Computed values

Compound  Symmetry  Method  Result
Li2Rh  P6/mmm, No. 191  r2SCAN  field gradient Vzz (Li) 0.12 ×10²¹ V/m²; field gradient's asymmetry (Li) 0.00; quadrupole coupling size (Li) 0.114 MHz; highest NQR line (Li) 0.057 MHz; field gradient Vzz (Rh) 16.4 ×10²¹ V/m²; field gradient's asymmetry (Rh) 0.00
Y5BiTe5  C2/m  r2SCAN+rVV10  field gradient Vzz (Bi) 4.32 ×10²¹ V/m²; field gradient's asymmetry (Bi) 0.12; quadrupole coupling size (Bi) 44.0 MHz; highest NQR line (Bi) 7.33 MHz
CdGaIBr4  C2/m, No. 12  r2SCAN+rVV10  field gradient Vzz (I) -48.2 ×10²¹ V/m²; field gradient's asymmetry (I) 0.25; quadrupole coupling size (I) 802 MHz; highest NQR line (I) 238 MHz
ScRuGa  P-62m  r2SCAN  field gradient Vzz (Sc) -2.19 ×10²¹ V/m²; field gradient's asymmetry (Sc) 0.86; quadrupole coupling size (Sc) 11.6 MHz; highest NQR line (Sc) 2.30 MHz; field gradient Vzz (Ru) 4.61 ×10²¹ V/m²; field gradient's asymmetry (Ru) 0.20
CaMg2Zn  Cmcm, No. 63  r2SCAN  field gradient Vzz (Ca) 1.54 ×10²¹ V/m²; field gradient's asymmetry (Ca) 0.46; quadrupole coupling size (Ca) 1.52 MHz; highest NQR line (Ca) 0.318 MHz; field gradient Vzz (Mg) -0.76 ×10²¹ V/m²; field gradient's asymmetry (Mg) 0.25
ScMgAg  P-62m, No. 189  r2SCAN  field gradient Vzz (Sc) 1.44 ×10²¹ V/m²; field gradient's asymmetry (Sc) 0.16; quadrupole coupling size (Sc) 7.67 MHz; highest NQR line (Sc) 1.64 MHz; field gradient Vzz (Mg) 0.37 ×10²¹ V/m²; field gradient's asymmetry (Mg) 0.22
Y2GeSe  I4_1/amd, No. 141  r2SCAN+rVV10  field gradient Vzz (Y) -5.44 ×10²¹ V/m²; field gradient's asymmetry (Y) 0.85; field gradient Vzz (Ge) -1.73 ×10²¹ V/m²; field gradient's asymmetry (Ge) 0.00; quadrupole coupling size (Ge) 8.21 MHz; highest NQR line (Ge) 1.37 MHz
Pd17In4Se4  I4/m, No. 87  r2SCAN  field gradient Vzz (In) 3.59 ×10²¹ V/m²; field gradient's asymmetry (In) 0.72; quadrupole coupling size (In) 67.0 MHz; highest NQR line (In) 10.7 MHz; field gradient Vzz (Se) -11.3 ×10²¹ V/m²; field gradient's asymmetry (Se) 0.06
BaLaCoNbO6  P1, No. 1  r2SCAN+U  field gradient Vzz (Nb) -1.07 ×10²¹ V/m²; field gradient's asymmetry (Nb) 0.77; quadrupole coupling size (Nb) 8.26 MHz; highest NQR line (Nb) 1.31 MHz
SrAg2ZnF6  P2_1/c, No. 14  r2SCAN  field gradient Vzz (Ag) -4.30 ×10²¹ V/m²; field gradient's asymmetry (Ag) 0.66; field gradient Vzz (Sr) 3.25 ×10²¹ V/m²; field gradient's asymmetry (Sr) 0.27; quadrupole coupling size (Sr) 23.9 MHz; highest NQR line (Sr) 3.97 MHz
MgRuGe2  Cmcm  r2SCAN  field gradient Vzz (Mg) -2.60 ×10²¹ V/m²; field gradient's asymmetry (Mg) 0.39; quadrupole coupling size (Mg) 12.5 MHz; highest NQR line (Mg) 3.64 MHz; field gradient Vzz (Ru) 8.65 ×10²¹ V/m²; field gradient's asymmetry (Ru) 0.20
FeNiP  P4/nmm  r2SCAN  field gradient Vzz (P) -2.91 ×10²¹ V/m²; field gradient's asymmetry (P) 0.00
LiPaPt6  P4/mmm, No. 123  r2SCAN  field gradient Vzz (Li) 0.01 ×10²¹ V/m²
Li2CeHfSe4  P2/m  r2SCAN  field gradient Vzz (Hf) 5.58 ×10²¹ V/m²; field gradient's asymmetry (Hf) 0.97; quadrupole coupling size (Hf) 454 MHz; highest NQR line (Hf) 87.6 MHz
Na2Fe2OSe2  I4/mmm  r2SCAN  field gradient Vzz (Na) -0.32 ×10²¹ V/m²; field gradient's asymmetry (Na) 0.03; quadrupole coupling size (Na) 0.795 MHz; highest NQR line (Na) 0.398 MHz; field gradient Vzz (Fe) 9.57 ×10²¹ V/m²; field gradient's asymmetry (Fe) 0.18
Sc6PdSn2  P-62m, No. 189  r2SCAN  field gradient Vzz (Pd) 16.6 ×10²¹ V/m²; field gradient's asymmetry (Pd) 0.00; quadrupole coupling size (Pd) 264 MHz; highest NQR line (Pd) 79.3 MHz; field gradient Vzz (Sn) 15.6 ×10²¹ V/m²; field gradient's asymmetry (Sn) 0.00
Ni3Sb(PO4)4  Pm, No. 6  r2SCAN+U  field gradient Vzz (Sb) 10.1 ×10²¹ V/m²; field gradient's asymmetry (Sb) 0.66; quadrupole coupling size (Sb) 132 MHz; highest NQR line (Sb) 37.1 MHz
SrZnMnSe3  Cmcm  r2SCAN  field gradient Vzz (Sr) -2.14 ×10²¹ V/m²; field gradient's asymmetry (Sr) 0.02; quadrupole coupling size (Sr) 15.8 MHz; highest NQR line (Sr) 2.64 MHz; field gradient Vzz (Zn) 2.30 ×10²¹ V/m²; field gradient's asymmetry (Zn) 0.98
C14H10CuN2O8  P-1, No. 2  r2SCAN+rVV10  field gradient Vzz (N) -1.91 ×10²¹ V/m²; field gradient's asymmetry (N) 0.85; quadrupole coupling size (N) 0.946 MHz; highest NQR line (N) 0.912 MHz; field gradient Vzz (Cu) -6.73 ×10²¹ V/m²; field gradient's asymmetry (Cu) 0.43
C2H14F4O5SZr  P-1  r2SCAN+rVV10  field gradient Vzz (Zr) 5.49 ×10²¹ V/m²; field gradient's asymmetry (Zr) 0.34; quadrupole coupling size (Zr) 23.4 MHz; highest NQR line (Zr) 6.86 MHz; field gradient Vzz (S) -21.9 ×10²¹ V/m²; field gradient's asymmetry (S) 0.56
SrCuGe  Imm2  r2SCAN  field gradient Vzz (Cu) 10.5 ×10²¹ V/m²; field gradient's asymmetry (Cu) 0.11; quadrupole coupling size (Cu) 55.9 MHz; highest NQR line (Cu) 28.0 MHz; field gradient Vzz (Ge) 14.0 ×10²¹ V/m²; field gradient's asymmetry (Ge) 0.03
CoSeO3·H2O  P2_1/c, No. 14  r2SCAN+U+rVV10  field gradient Vzz (Co) 9.88 ×10²¹ V/m²; field gradient's asymmetry (Co) 0.61; quadrupole coupling size (Co) 100 MHz; highest NQR line (Co) 20.6 MHz; field gradient Vzz (Se) -36.4 ×10²¹ V/m²; field gradient's asymmetry (Se) 0.05
Zr2Pt9In  P4/mmm, No. 123  r2SCAN  field gradient Vzz (Zr) -0.18 ×10²¹ V/m²; field gradient's asymmetry (Zr) 0.00; quadrupole coupling size (Zr) 0.778 MHz; highest NQR line (Zr) 0.233 MHz; field gradient Vzz (In) 1.88 ×10²¹ V/m²; field gradient's asymmetry (In) 0.00
Sc2PtAg  P4/mmm, No. 123  r2SCAN  field gradient Vzz (Sc) 1.35 ×10²¹ V/m²; field gradient's asymmetry (Sc) 0.73; quadrupole coupling size (Sc) 7.20 MHz; highest NQR line (Sc) 1.45 MHz; field gradient Vzz (Ag) -1.97 ×10²¹ V/m²; field gradient's asymmetry (Ag) 0.00